{"formula": "Pb₂In₅Ca", "sg": "#123", "case": "(001) surface", "xc": "GGA-PBEsol", "workfunction [eV]": 3.76}
{"formula": "Bi₂O₃ (bismuth oxide)", "sg": "#61", "case": "(210) surface", "xc": "r2SCAN+rVV10", "ionization potential [eV]": 5.20}
{"formula": "CrZnKO₄F", "sg": "#2", "xc": "r²SCAN", "LTC in the direction of easiest heat flow at 300 K from the phonon Boltzmann equation at the r2SCAN level [W/m-K]": 2.05}
{"formula": "Ru₃Co", "sg": "#187", "xc": "r²SCAN", "crystal density [g cm⁻³]": 11.62, "decomposition energy ΔE_d (compound minus competing phases) [meV per atom]": 108, "atomisation energy per atom [eV per atom]": 5.80, "DOS(E_F) [per eV per atom]": 0.81}
{"formula": "Al₄Os₈Ge₃Si₆", "sg": "#15", "xc": "HSE", "calculated smallest direct gap [eV]": 1.34}
{"formula": "TiMnO₄", "sg": "#65", "xc": "r2SCAN+U", "crystal density [g cm⁻³]": 4.68, "decomposition energy ΔE_d (compound minus competing phases) [meV per atom]": 13}
{"formula": "InPtTiLi", "sg": "#216", "case": "temperature: 300", "xc": "Boltzmann equation in r2SCAN", "average lattice thermal conductivity at 300 K from the Boltzmann transport equation with r2SCAN [W/m-K]": 7.58, "lowest directional κ_L at 300 K (r2SCAN, phonon BTE) [W/m-K]": 7.58, "highest-to-lowest directional ratio of lattice thermal conductivity κ_l at 300 K obtained by solving the BTE with r2SCAN force constants": 1.00, "average phonon broadening relative to mode frequency at 300 K from the BTE with the r2SCAN functional [%]": 0.95, "relative coherence contribution to the lattice thermal conductivity at 300 K (BTE, r2SCAN) [%]": 2.58}
{"formula": "Y₈O₇", "sg": "#225", "xc": "r²SCAN", "V/N [Å³ per atom]": 15.0}
{"formula": "orthorhombic perovskite VCaO₃", "xc": "derived from displacements and Berry phases for the dielectric response (r2SCAN+U)", "average frequency ω_avg of the polar lattice vibrations [cm⁻¹]": 192}
{"formula": "Sn₅TiO₁₂", "sg": "#7", "case": "carriers: electrons", "xc": "HSE", "HSE06 minimum same-k energy spacing from the lowest conduction band to the next near the conduction band minimum (up to 5 eV) [eV]": 0.44}
{"formula": "Na3Se4", "sg": "C2", "xc": "r2SCAN+rVV10", "V/N [Å³ per atom]": 24.3}
{"formula": "CuLu", "sg": "#63", "xc": "r2SCAN+rVV10", "hyperbolic bandwidth [eV]": 0.00, "CIELAB chroma C*_ab": 11, "L* colour parameter": 83, "a* (CIE 1976 L*a*b*)": -3, "b* (yellowness/blueness)": 10, "minimum plasma energy over polarizations [eV]": 3.94}